Calculated properties

crystal; space group; case; theory; vacuum work function [eV]
Pt₂GeSi (100); Pmn2₁, #31; 7.3 Å film; rev-vdW-DF2; 5.00
CoNi2Si6; I4/mmm; (100) surface, 3.8 Å film; r2SCAN; 4.57